Simulation summary

orthorhombic MgPtPdGe (#47) / mBEEF / volume 14.9 Å³ per atom
tetragonal tantalum hemihydride (#141) / DFT-r2SCAN / volume 12.7 Å³ per atom
tetragonal Ca2AuMg (#123) / DFT-PBEsol / volume 25.4 Å³ per atom
HfZrO4 (Pc), -0.5% biaxial strain in the (001) plane / DFT-PBEsol / volume 11.0 Å³ per atom